{"compound": "Hf2N2O", "space_group": "I4/mmm", "method": "HSE06+BSE", "n_BSE(589 nm)": 2.466}
{"compound": "Ca4BiTe2Br", "space_group": "I4/mmm", "method": "r²SCAN+D4", "hole conductivity effective mass (directional harmonic mean) [m_e]": 0.497}
{"compound": "MgFeO2", "space_group": "#123", "method": "SOGGA", "min. optical phonon freq. at Γ (imag. as negative) [1/cm]": 205.3}
{"compound": "defect chalcopyrite zinc indium telluride", "method": "PBEsol", "enthalpy of formation [eV/atom]": -0.3}
{"compound": "paramontroseite vanadium dioxide", "system": "-2% biaxial strain in the (001) plane", "method": "LDA", "DOS within ~0.4 eV of EF [states/eV per atom]": 0.495, "spin polarization near EF [%]": 78.14, "maximum local spin moment [μ_B]": 1.103}
{"compound": "Mg7In", "space_group": "Fm-3m", "method": "r2SCAN", "enthalpy of formation [eV/atom]": 0.0}
{"compound": "CaV2O6 (calcium metavanadate)", "space_group": "#12", "method": "r2SCAN", "calculated Eg (direct) [eV]": 3.310}
{"compound": "Cr4SeS7", "space_group": "Cm", "method": "rVV10", "D_calc [g cm⁻³]": 4.120, "average nearest-neighbour interatomic distance [Å]": 2.323, "unit-cell parameter a [Å]": 25.30, "b lattice parameter [Å]": 3.103, "unit-cell parameter c [Å]": 5.373, "∠(a, c) of the conventional cell [deg]": 102.2}